First-principles data

The band of the bend of OH bonded to Si (mixed with the Si-O stretch of OH bonded to Si; the lower in wavenumber of 2 such; 3 modes per cell) at the reacting site before the step O-H* + Si(nPr)Cl3 → O-SiCl3* + C3H8 on low-cristobalite SiO$_2$(101) (single-silanol coverage: 4.9 nm⁻²) (slab model with a cell area of 1.6 nm²) was studied in PBEsol (remark: such values missed their lab check in r2SCAN+rVV10), where its intensity-weighted ⟨ν̃_harm⟩ equals 911 cm^-1.
Within r²SCAN+rVV10, a gain peak (mostly the Sb-H stretch of SbH2 bonded to Si) in the infrared difference spectrum (after less before, reacting groups only, field normal to the surface, 20 cm-1 line width) of the step SbH3(g) → SbH2* + H* (at two bonded surface atoms (bare Si and bare Si)) on otherwise H-saturated Si(110) surface (slab model with a cell area of 1.3 nm²) (remark: the product may have lower forms) is found to have a harmonic wavenumber of 1920 cm^-1.
Within r²SCAN, C on O's site next to C on O's site in monoclinic HfO2 (P21/c) (charge +2, at a 3-fold site of O, C1 symmetry, local vibrational mode: the only one, mainly a stretch of C-C) (remark: its lab check passed, but had no case like this) is found to have a harmonic wavenumber of 1915 cm^-1 and an ω$_{harm}$ (both defect ¹²C → ¹³C) of 1839 cm^-1.